ωB97M-V/SMD//B3LYP-D4 with no outer waters gives [Zn(C₂H₃N₃)₂(H₂O)₄]²⁺ dissolved in water (octahedral, singlet, ligand bound by 2 ring N, protonated at ring N ×2; ligand, in any protonation state: 1,2,4-triazole) a Zn–N(ring) WBI of 0.15 and a zinc–water Wiberg bond order (WBO) of 0.10.